Simulation summary

| compound | space group | functional | energy of mixing from GeSnSSe and GeSnTeSe in the Cm structure [meV/atom] |
|---|---|---|---|
| Ge2Sn2TeSSe2 | #8 | vdW-DF-cx | 8.335 |